| formula | space group | functional | refractive index in the long-wavelength limit | high-frequency dielectric constant | n at 589 nm | long-wavelength Δn | Δn at 589 nm | photon energy at which the direct absorption coefficient reaches 1 μm⁻¹ [eV] |
|---|---|---|---|---|---|---|---|---|
| orthorhombic K2Mg3SiP4 | No. 21 | r²SCAN shifted to the HSE06 gap | 2.46 | 6.04 | 2.68 | 0.135 | 0.175 | 2.66 |